First-principles data

- amorphous InGaO_x (In/Ga = 3/1), Ga atom (bonded to 6 O; 2.41 Å from the defect) at interstitial H (charge -1; as a hydroxyl; nearest metals Ga at 2.4 Å, In at 2.6 Å, In at 2.7 Å, In at 2.8 Å and In at 2.9 Å): r²SCAN (remark: such values missed their lab check; a learned potential made the glass; metals trap two of the electrons, and in HSE06 such forms are almost never as stable as charge +1; includes a lasting rearrangement of the glass) quadrupole interaction constant C_Q of the ⁷¹Ga nucleus 19.8 MHz, quadrupolar asymmetry parameter ηQ 0.51
- carbon at the coincidence-lattice interface between Ru(0001) and the N-terminated (000-1) face of wurtzite-structure AlN, solute coverage 1 atom per 0.76 nm², 4:3 coincidence cell, 30° rotation, AlN strained 0.5% and 0.5%: GGA-PBEsol (remark: the same calculation in r2SCAN missed its lab check; an idealized interface, with no sites tried inside the AlN; includes a transfer of charge that parted faces wouldn't have) solute-induced change in the work of separation per solute atom in the Rice-Wang model, solute on the AlN side after fracture (negative = embrittling) -3.04 eV
- Si vacancy with added H near the interface of pseudomorphic Si0.5Ge0.5 on Si(001), 3.4 Å deep in Si, measured from interface 1: HSE06 (remark: one site in one model; this method missed its lab check) isotropic Si-29 hyperfine coupling constant of the atom with the largest spin density, charge state 0 -283.0 MHz
- H-terminated Ge(001)-(2×1), neutral N atom on Ge's site, lateral cell area of 1.28 nm²: r2SCAN+rVV10 (remark: this method missed its lab check; includes a rearrangement of the surface; may include the trapping of the dopant's carrier) E_seg, 9th → 2nd layer (negative if favorable) -0.77 eV, layer-9-to-layer-3 segregation energy, inter-row position, negative values favour segregation 0.33 eV, segregation energy from layer 9 to layer 4 (between dimer rows), negative if favorable 0.22 eV
- freestanding ZrO2 membrane with (101) faces and 8 cation layers, derived from the polar oIII polymorph (Pca2_1), polar c axis, +1.5% in-plane biaxial strain, unpassivated: HSE06 on r2SCAN+rVV10 geometries (remark: not checked against measurements; it may have no barrier to the lower form; only metastable; the k-mesh can miss a band edge) EA (bulk band edge, positive polar face) 1.20 eV
- SiCl4(ads) → SiCl3(ads) + Cl(ads) on Si-terminated CoSi2(111), acac-precovered at 3.4 nm⁻², 1.49 nm² cell, acac: acetylacetonate: harmonic transition-state theory on RPBE//rev-vdW-DF2 (remark: the layer has a lower arrangement that the search missed; the barrier may be too high, as the path starts above the reactants' lowest state; the surface itself rearranges; counts from the reactant's rearranged layer; the top may be too high, as its layer is in a higher form than the reactant's; the barrier may be too low, as DFT didn't follow the whole path; may be too fast, as any rise to the separated fragments isn't counted) base-10 logarithm of the reaction probability per incident gas molecule at 300 °C, if not blocked by the layer -20.9
- reaction MoI4 (gas) + 10/3 SiH3N(CH3)2 (gas) → MoSi2 (solid) + 4/3 SiI3N(CH3)2 (gas) + 2 CH3NCH2 (gas) + 6 H2 (gas): ωB97M-V with measured sublimation enthalpies and rev-vdW-DF2's formation energy of the solid (remark: this method missed its lab check) reaction enthalpy ΔH at T = 298 K -2.14 eV
- clean InP(110) slab, C atom (in C6H18N3Sn; bonded to 3 H and N; C-N 1.45 Å; one of 4 alike) of reacted Sn(NMe2)4 (split into C6H18N3Sn (on In) and C2H6N (on P)), surface coverage 0.68 nm⁻²: r2SCAN ΔSCF on r2SCAN+rVV10 geometries (remark: not checked against measurements; other products may be lower) C 1s CLS w.r.t. C coordinated to 3 H and 1 N in a free Sn(NMe2)4 molecule -0.69 eV, initial-state C 1s CLS (ref.: C bonded to 3 H and N in gas-phase Sn(NMe2)4) 0.35 eV, final-state component of the C 1s XPS shift relative to C with 3 H and N neighbors in gaseous tetrakis(dimethylamido)tin -1.04 eV
- vanadium on Ti's site in free-standing monolayer TiS3: r2SCAN+rVV10 (remark: a lower bound, as the guest's own compounds aren't counted; not checked against measurements) ΔEf, neutral charge state, Ti-rich, V supplied by bcc V 1.45 eV, ΔEf, neutral charge state, S-rich, V supplied by bcc V -3.02 eV
- vitreous GeSe, reaction Ge-Se + HF → Ge-F + H-Se of one molecule with one Ge-Se bond, one bond chosen for product stability, 2.4 Å long, coordination 4 Se at the attacked Ge and 2 Ge at the leaving Se, angle at that Se 94°: r2SCAN+rVV10 (remark: this method missed its lab check on reaction energies; a learned potential made the glass) free energy change of the reaction at 25 °C with every gaseous species at 1 bar 0.11 eV, free energy change of the reaction at 400 °C with every gaseous species at 1 bar 0.64 eV, free energy change of the reaction at 900 °C with every gaseous species at 1 bar 1.32 eV
- wurtzite GaN (P63mc), B on Ga's site next to Mg on Ga's site, in its lowest form at each charge: r²SCAN (remark: not checked against measurements) Ω_rel at q = 0 -3.9 Å3, dE_f/dε for biaxial strain in the (001) plane, tension positive, q = 0 10 meV/%, strain derivative of the defect formation energy for uniaxial stress along [100] (tensile strain positive), charge state 0, minimum over defect orientations -19 meV/%, strain sensitivity of the defect formation energy under [100] uniaxial tensile stress, signed maximum over orientations (q = 0) 37 meV/%
- α-quartz silica (P3221, #154), V(O)–Mg(Si) complex, spin state with total moment 1 μB for defect charge -1 and 0 μB for defect charge -2, metastable form of the defect at charge -2: r2SCAN + one-dimensional multiphonon theory with HSE06 coupling (remark: the repulsion is overstated; depends on where the coupling is taken; such values missed their lab check badly, and real capture can be far faster) electron capture cross section by direct multiphonon emission at 300 K for the defect in charge state -1 1.8e-18 cm²
- amorphous-phase InGaZnO4, In atom (neighbours O at 2.06, 2.08, 2.11, 2.18 and 2.18 Å; nearest metal Zn at 3.24 Å; 2.16 Å from the defect) at an O vacancy (charge +2; the missing O was bonded to 2 In and 2 Ga; nearest metals In at 2.2 Å, Ga at 2.3 Å, Ga at 2.4 Å, In at 2.7 Å and Ga at 3.3 Å): HSE06 on r2SCAN geometries (remark: such values missed their lab check, which had only other elements; a learned potential made the glass) quadrupole coupling constant C_Q of ¹¹⁵In 217 MHz, quadrupolar asymmetry parameter ηQ 0.87
- alpha-Al2O3 (R-3c), interstitial Ni, net spin 1 μB at charge +3 and 2 μB at charge +2: HISS (remark: this method missed its lab check) transition level ε(+3/+2) measured from the VBM 0.92 eV, transition level ε(+3/+2) measured down from the CBM 8.53 eV
- the reaction OCCH2CC(O)O* → CH2CC(O)O* + CO* on Ir(100): rev-vdW-DF2 (remark: this method missed its lab check) Ea from the adsorbed reactant 0.76 eV
- alpha-quartz germania (P3121, #152), V(O)–Y(Ge) complex, charge +1, atom: O with 1 Ge at 1.71 Å and 1 Y at 2.07 Å, 2.1 Å from the defect: r²SCAN ground-state partial charge on oxygen from Bader analysis -1.28 e, Bader charge difference Δq of O (defective minus pristine crystal) -0.02 e